Simulation summary

- Ge2Te3I4 (C2/m): r²SCAN+D4 mean electron effective mass 0.38 m_e